Simulation summary

Task: estimate the PET-OMAD-S (machine-learned potential) result for BaTl$_2$MoWO$_8$ in #160.
Answer: V/N 17.8 Å3/atom